DFT results

tetragonal Al6Cu2Pt3Ru [I4mm, tetragonal] was studied in LAK (remark: doubtful: it includes the strain energy of another functional's geometry), where its heat of formation equals -0.72 eV per atom.
Within WC, cubic AgCa2Si [Fm-3m, cubic] is found to have a heat of formation of -0.43 eV per atom.
Within MS1, hexagonal Al4MgSr [P6/mmm, hexagonal] is found to have a heat of formation of -0.17 eV per atom.
Within optB86b-vdW, Sr2Ca4TeS5 [C2] (remark: doubtful: it includes the strain energy of another functional's geometry) is found to have a heat of formation of -2.22 eV per atom.
rhombohedral AuSr2P [R3m, rhombohedral] was studied in AM05 (remark: doubtful: it includes the strain energy of another functional's geometry), where its heat of formation equals -0.79 eV per atom.
Within PBEsol+D3(BJ), tetragonal Al2CuSbSe2 [I-4m2, tetragonal] (remark: doubtful: it includes the strain energy of another functional's geometry) is found to have a heat of formation of -0.29 eV per atom.
Within LDA, W3Rh5 [Amm2] (remark: doubtful: it includes the strain energy of another functional's geometry) is found to have a heat of formation of -0.22 eV per atom.
Within PET-OMat-S (machine-learned potential), cubic AgNi4Sc [F-43m, cubic] is found to have a heat of formation of -0.31 eV per atom.
orthorhombic Ga2S3 [Cmc21, orthorhombic] was studied in MACE-MPA-0+D3(BJ) (machine-learned potential), where its heat of formation equals -0.73 eV per atom. In experiments on Ga2S3 (Cc), the formation enthalpy is -516.3 kJ/mol (298 K).
rhombohedral LiGePSe [R3m, rhombohedral] was studied in revTPSS (remark: doubtful: it includes the strain energy of another functional's geometry), where its heat of formation equals -0.48 eV per atom.
Ca2Mn4PbGe3 [Amm2] was studied in PET-OMat-S (machine-learned potential), where its heat of formation equals -0.20 eV per atom.
Within HSE06, Sn3PO4F3 [R3] (remark: doubtful: it includes the strain energy of another functional's geometry) is found to have a heat of formation of -2.07 eV per atom.